Compound; Symmetry; System; Functional; Remark; Result
Al1 C1 Zr3; Pm-3m; (001) in-plane biaxial strain of -0.5%; PBEsol; -; calculated bandgap 0.0 eV
Ir4 Mg1 Sc1; F-43m; -; OFR2; -; calculated bandgap 0.0 eV
As1 Br2 Pb4 Sb1; I-4m2; -; PBEsol; -; formation energy per atom -0.3 eV per atom
Ag1 Pt4 Sb3 Sr2; P-4m2; -; PBEsol; -; volume 22 Å3/atom
L10 AuCu; -; uniaxial strain ε = +1.6% along [110]; PBEsol; doubtful; mean Fermi speed 9.319 10⁵ m/s
Cs3 F6 Rh1; R-3; -; PET-MAD-S 1.6 (machine-learned potential); -; "elastic stiffness c44 15.61 GPa; νH 0.380; longitudinal wave velocity of the polycrystalline aggregate 3.132 km/s; polycrystalline shear wave velocity 1.376 km/s; θD from elastic constants 167.0 K"
Au2 Cu1 P1; P4/mmm; -; WC; -; density of states N(E) averaged over approximately EF ± 0.2 eV 0.407 states/eV per atom
zirconium(II) chloride; Fmm2; -; vdW-DF2; -; calculated bandgap 0.8 eV